First-principles data

r2SCAN predicts that a SrNiAgGe(1 0 0) slab (space group P4/nmm, no. 129) (5.9 Å film) has a calculated E_g of 0.00 eV.

BEEF-vdW gives a (001) film of Ti5O2 (about 8 Å thick) a calculated E_g of 0.00 eV.

HSE06 predicts that a Fr2SnI4(1 0 0) slab (space group I4/mmm, no. 139) (15.3 Å film) has a calculated E_g of 1.76 eV.

HSE06 predicts that a Hf2ZrC2N(11-20) slab (space group P3m1, no. 156) (4.9 Å film) has a calculated E_g of 0.00 eV.

HSE06 gives a Ta2Ni5(0 1 0) slab (space group Ibam, no. 72) (10.9 Å film) a calculated E_g of 0.00 eV.

SCAN+rVV10 gives a Sc2RuSn(1 1 0) slab (space group P4/mmm, no. 123) (4.5 Å film) a calculated E_g of 0.00 eV.

HSE06 gives ZrTi2In5 (space group I4/mmm) a calculated E_g of 0.00 eV.

optPBE-vdW predicts that a (110) film of Ca5PdAu4 (about 8 Å thick) has a calculated E_g of 0.00 eV.

HISS+SOC predicts that a (111) film of Cu2P (about 12 Å thick) has a calculated E_g of 0.00 eV.

r2SCAN predicts that a freestanding sheet of ZnMoF6 (space group C2/m, no. 12) (2 layers) has a calculated E_g of 0.55 eV.

PBEsol predicts that Zr8Sn2C4SbAs (space group Imm2, no. 44) has a calculated E_g of 0.00 eV.

LDA gives a Pb3Sn2S2Se3(11-20) slab (space group R3m, no. 160) (4.2 Å film) a calculated E_g of 1.20 eV.

r2SCAN predicts that KSmPdO3 (space group C2/m, no. 12) has a calculated E_g of 0.54 eV.

MS1 predicts that Ir4Rh5 (space group I4/mmm, no. 139) has a calculated E_g of 0.00 eV.

r2SCAN gives a Mg2NiGa3(0 1 0) slab (space group Cmcm, no. 63) (4.2 Å film) a calculated E_g of 0.00 eV.

r2SCAN gives a V3Mo(0 0 1) slab (space group Cmcm, no. 63) (6.4 Å film) a calculated E_g of 0.00 eV.